When the (100) surface of Fe$_3$Pt in I4/mmm (7.3 Å thin film) is calculated with DFT (r2SCAN), the density of electronic states g(E) within roughly 0.2 eV on either side of the Fermi level is 0.777 states/eV per atom, the electron spin polarization in an energy window around E$_F$ is -62.09 % and the highest spin moment of any atom is 3.287 μ_B.
We ran PET-MAD-S 1.6 (machine-learned potential) on half-Heusler HfPtPb and found that its formation energy from the elements is -0.76 eV per atom.
When the (001) surface of YSc$_2$Te$_4$ in C2/m (19.2 Å thin film) is calculated with r2SCAN+SOC (remark: doubtful: it includes the strain energy of another functional's geometry), the surface energy γ is 0.92 J/m^2.
We ran MACE-MPA-0 (machine-learned potential) on a neutral Al vacancy (V$_\text{Al}$) in LiTaCoAl in F$\bar{4}$3m (32-atom supercell, referenced to the pure elements) and found that its defect formation enthalpy ΔH$_f$ is 3.82 eV.
We ran DFT (r2SCAN) on a neutral Si vacancy in CaNi3Si2 in P6/mmm (36-atom cell) and found that its density of electronic states g(E) within roughly 0.4 eV on either side of the Fermi level is 0.513 states/eV per atom.
We ran r2SCAN+SOC on neutral H at an interstitial site (H$_\text{i}$) in Mg$_2$IrAl$_3$ in R$\bar{3}$m (24-atom supercell) and found that its density of electronic states g(E) within roughly 0.4 eV on either side of the Fermi level is 0.321 states/eV per atom.
When Hf$_3$Au$_4$ in I4/mmm is calculated with DFT (r2SCAN), the density of electronic states g(E) within roughly 0.4 eV on either side of the Fermi level is 0.389 states/eV per atom.
We ran mTASK on the (110) surface of Tl$_5$BiTe$_4$ in C2/m (8.8 Å thin film) and found that its ionization energy is 4.44 eV.
We ran DFT-PBEsol on the (010) surface of CaLaCuTe$_3$ in P2$_1$/m (6.4 Å thin film) and found that its ionization energy is 4.24 eV.
When the (001) surface of Y2AgSe in Cmcm (6.2 Å film) is calculated with MS-PBEl, the workfunction is 2.86 eV.
When Pb$_3$Zn$_2$S$_5$ in C2/m is calculated with hybrid DFT (HSE06), the theoretical bandgap energy is 1.38 eV.
We ran DFT (r2SCAN) on Fe4PtPd2Ni3 in P4mm and found that its density of electronic states g(E) within roughly 0.4 eV on either side of the Fermi level is 0.773 states/eV per atom, its electron spin polarization in an energy window around E$_F$ is -56.56 % and its highest spin moment of any atom is 3.202 μ_B.